CaZn2As2 (P-3m1): calculated and measured properties

Lattice constant c. Calculations give 6.914 Å with DFT-PBEsol, 6.996 Å with DFT-r2SCAN and 7.034 Å with DFT-PBE. Experiment gives 7.01 Å (CaAl2Si2 type, X-ray diffraction).